| compound | symmetry | case | theory | result |
|---|---|---|---|---|
| GaInN₄SnZn | P4̄2₁m | - | G0W0 with spin-orbit coupling | theoretical band gap 1.19 eV |
| perovskite IrO₃Sr | - | (121) surface | DFT (r2SCAN) | surface energy 1.30 J/m2 |
| Au₂CuHg₂ | Cmmm | - | DFT (r2SCAN) | net magnetic moment 0.00 μB/atom |
| Hf₂ReW₃ | R3̄m | (022̄1) surface | DFT (r2SCAN) | work function 4.23 eV |
| O₁₂Sc₅Tl₃ | R3 | - | DFT (r2SCAN) | volume 13.0 Å³/atom |
| As₂Cs₆TeZn | R3̄m | - | r2SCAN+rVV10 | theoretical band gap 1.15 eV |
| CuIn₁₅O₄₀SSi₇ | Pm | - | r2SCANh | volume 14.2 Å³/atom |
| Ba₃NNb₂O₆ | I4/mmm | - | DFT (r2SCAN) | bulk modulus 143 GPa |